Computed values

We ran r2SCAN+rVV10 on monoclinic C13H12N2O2 (space group Cc) and found that its energy separation between the two highest valence bands is 0.00 eV.
When tetragonal La10S19 (space group P42/n) is calculated with r2SCAN, the energy separation between the two highest valence bands is 0.00 eV.
We ran r2SCAN on monoclinic CeLi2S3 (space group C2/c) and found that its energy separation between the two highest valence bands is 0.19 eV.
We ran r2SCAN+rVV10 on Ba3NdInS6 (space group R-3c) and found that its energy separation between the two highest valence bands is 0.00 eV.
We ran r2SCAN on rhombohedral CaSrNBr (space group R3m) and found that its energy separation between the two highest valence bands is 0.01 eV.
We ran r2SCAN on orthorhombic HfC2N4 (space group Pbcn) and found that its energy separation between the two highest valence bands is 0.05 eV.
We ran r2SCAN on triclinic LiAlSi2O6·H2O (space group P1) and found that its energy separation between the two highest valence bands is 0.07 eV.
When trigonal GeSiAsP (space group P3m1) is calculated with r2SCAN+rVV10, the energy separation between the two highest valence bands is 0.73 eV.
We ran r2SCAN on monoclinic ZnAg2BaF6 (space group P21/c) and found that its energy separation between the two highest valence bands is 0.00 eV.
When Sr2Sc2O5 (space group P4/mmm) is calculated with r2SCAN, the energy separation between the two highest valence bands is 0.13 eV.
We ran r2SCAN+rVV10 on monoclinic SiSeS (space group C2/m) and found that its energy separation between the two highest valence bands is 0.71 eV.
We ran r2SCAN on tetragonal Y2Ba3F12 (space group P4/mbm) and found that its energy separation between the two highest valence bands is 0.00 eV.
We ran r2SCAN on cubic AlCaNaH6 (space group F-43m) and found that its energy separation between the two highest valence bands is 2.77 eV.
We ran r2SCAN on rhombohedral MgNaHSe (space group R-3m) and found that its energy separation between the two highest valence bands is 0.11 eV.
When trigonal Zn2BaRb3F9 (space group P-3m1) is calculated with r2SCAN, the energy separation between the two highest valence bands is 0.00 eV.
When monoclinic C12H10N4O6 (space group C2/c) is calculated with r2SCAN+rVV10, the energy separation between the two highest valence bands is 0.00 eV.